DFT results

| Compound | Symmetry | Method | Remark | ΔEf [eV/atom] |
|---|---|---|---|---|
| orthorhombic AuS2Cl | C222_1, no. 20 | RPA@r²SCAN | - | -0.1 |
| tetragonal MgSnBi2 | I-42d, no. 122 | PET-OMat-S (machine-learned potential) | - | 0.0 |
| tetragonal Ge5Sn3 | P-4m2, no. 115 | r²SCAN | - | 0.1 |
| trigonal Ta2Nb3HfC6 | P3m1, no. 156 | SCAN | doubtful: it includes the strain energy of another functional's geometry | -0.7 |
| Li2HgGeS2Se2 | C2 | HSE | doubtful: it includes the strain energy of another functional's geometry | -0.8 |
| rhombohedral Na3AuSe2 | R-3c, no. 167 | MS-B86bl | - | -0.9 |
| trigonal MgHgTe2 | P3m1, no. 156 | GGA-PBEsol | - | -0.5 |
| tetragonal Sc3Pd2Pt | P4/mmm, no. 123 | MACE-MPA-0 (machine-learned potential) | - | -1.0 |